DFT results

Q: What does r2SCAN give for Ge substituting for Si (site 5 of 10) in SnSi5 [P3m1] (1 in 30)?
A: The electronic density of states near the Fermi level (within about 0.4 eV) is 0.082 states/eV per atom.

Q: What does HISS give for the point defect Cr_{V} (5-fold site) in titanium vanadium carbide (Ti2V3C4) [C2/m] (substituted fraction x = 1/9)?
A: The electronic density of states near the Fermi level (within about 0.4 eV) is 0.256 states/eV per atom.

Task: estimate the rev-vdW-DF2 result for the point defect V_{Rh}^0 in rhodium palladium germanide (RhPd3Ge4) [Pm] (32-atom supercell).
Answer: electronic density of states near the Fermi level (within about 0.4 eV) 0.290 states/eV per atom

Q: What does LDA give for the point defect V_{As}^0 in zirconium aluminum arsenide (Zr4AlAs) [P4/mcc] (24-atom supercell)?
A: The electronic density of states near the Fermi level (within about 0.4 eV) is 0.870 states/eV per atom.

Task: estimate the HSE06+D3(BJ) result for the point defect Nb_{W} (next to 6 Te) in V2W2S5Te3 [P3m1] (substituted fraction x = 1/6).
Answer: electronic density of states near the Fermi level (within about 0.4 eV) 0.209 states/eV per atom, spin polarization P close to the Fermi level 6.61 %, net spin magnetic moment per cell 6.048 μB and highest spin moment of any atom 1.163 μB

Q: What does optPBE-vdW give for Ba8Sr6Ir [R-3]?
A: The electronic density of states near the Fermi level (within about 0.4 eV) is 1.342 states/eV per atom.

Task: estimate the OFR2 result for In substituting for Al in A15 Mo3Al [Pm-3n] (6.25% In).
Answer: electronic density of states near the Fermi level (within about 0.4 eV) 0.463 states/eV per atom

Task: estimate the BEEF-vdW result for Al3CuNiPdZr3 [P-6].
Answer: electronic density of states near the Fermi level (within about 0.4 eV) 0.662 states/eV per atom